compound & system & functional & remark & shortest bond from adsorbate Ta to surface Al [Å] & shortest bond from adsorbate Br to surface Al [Å] & longest Ta-Br bond length within the adsorbate [Å] \\
\hline
TaBr5 adsorbed on Al-terminated Al3Ta(110) precovered with 17.2 H per nm² & 1.4 nm² cell & rev-vdW-DF2 & the surface itself rearranges; the layer rearranges into a higher form than its reference, and a lower one may exist; it may split as it lands; the search may have missed a lower arrangement of the layer; may include a further rebuilding of the surface & 3.09 & 2.42 & 2.82 \\